crystal; case; method; remark; result
surface-hydroxylated alpha-Al2O3(0001) with bridged OH groups at an areal density of 15.3 nm⁻²; ordered monolayer of the aminosilane C15H33NSi (O-H* + R-SiMe2(NMe2) → O-SiMe2R* + HNMe2, R = undec-10-enyl); rev-vdW-DF2; "not checked against measurements; a small difference, which magnifies errors"; "reaction energy per added molecule (on going from 2.04 to 2.56 per nm², negative if favourable) -0.7 eV; reaction energy per added molecule (on going from 2.56 to 3.41 per nm², negative if favourable) 2.5 eV"
bare Ga2O3(010) in its β phase; ordered monolayer of the amine C6H7N (R-NH2 → RNH2*, R = phenyl); r²SCAN+rVV10 on rev-vdW-DF2 geometries; "not checked against measurements; the uncoated surface has a lower, rebuilt form; a small difference, which magnifies errors"; "reaction energy per added molecule (on going from 1.46 to 2.91 per nm², negative if favourable) -1.8 eV; reaction energy per added molecule (on going from 2.91 to 4.37 per nm², negative if favourable) -1.7 eV"